DFT results

HSE predicts that the (010) facet of In$_{3}$YLa$_{2}$Te$_{6}$ (C2/m) (d$_{slab}$ = 6.7 Å) has a surface energy of 0.5 J m-2.